Calculated properties

Calculations on a surface Ga atom (bonded to 3 N, and to Cl of the adsorbate; 0.1 Å below the adsorbate-free surface's top heavy atom; Ga-N 1.84 to 1.95 Å, Ga-adsorbate Cl 2.34 Å; one of 2 alike) beside intact adsorbed TaCl5 on bare GaN(10-10) (coverage 1.01 per nm²) with PBEsol ΔSCF on r2SCAN+rVV10 geometries (remark: its lab check passed, but had no case like this; partly dissociated, with a bond stretched by over 18%; its calibration, in a metal, may not carry over) yield a core-level Ga 2p3/2 binding energy (from the vacuum level of the adsorbate-free surface, calibrated to one measured line) of 1121.73 eV.
With r2SCAN ΔSCF on r2SCAN+rVV10 geometries, we obtain for a surface Ga atom (bonded to 3 O, and to N of the adsorbate; level with the adsorbate-free surface's top heavy atom; Ga-O 1.82 to 1.95 Å, Ga-adsorbate N 2.01 Å) beside reacted SiMe2(NMe2)2 (split into C4H12NSi (on Ga and O) and C2H6N (on Ga)) on β-Ga2O3 (010) surface without adsorbates (surface concentration Γ = 0.73 nm⁻²) (remark: its lab check passed, but had no case like this; the surface is metastable, as it has a lower form; its calibration, in a metal, may not carry over; other products may be lower) a core-level Ga 2p3/2 binding energy (from the vacuum level of the adsorbate-free surface, calibrated to one measured line) of 1123.77 eV.
Calculations on a surface Ga atom (bonded to 4 O, and to N of the adsorbate; 0.9 Å below the adsorbate-free surface's top heavy atom) beside the adsorbed product of the step O-W(NtBu)2(NMe2)* + H2O → O-W(NtBu)2(OH)* + HNMe2 (earlier: W(NtBu)2(NMe2)2 binds at O-H and loses NMe2 as HNMe2) on amorphous InGaZnO4 with a surface OH density of 6.9 nm⁻² (surface concentration Γ = 0.86 nm⁻²) with HSE06 ΔSCF on r2SCAN+rVV10 geometries (remark: its lab check passed, but had no case like this; one small patch, and a learned potential made the glass; the surface is metastable, as it has a lower form; its calibration, in a metal, may not carry over; the product may have lower forms) yield a core-level Ga 2p3/2 binding energy (from the vacuum level of the adsorbate-free surface, calibrated to one measured line) of 1121.92 eV.